DFT results

At the DFT-PBEsol level, Hf incorporated on the Al sublattice in RuAl (Pm-3m, cubic) (remark: not checked against measurements) shows a formation energy above that of the most favorable Hf site, at the Ru-rich extreme where the formation energy of a native defect falls to zero of 0.00 eV, a formation energy above that of the most favorable Hf site, at the Al-rich extreme where the formation energy of a native defect falls to zero of 0.00 eV and a ΔE_f relative to the most stable Hf site (midpoint chemical potentials) of 0.00 eV.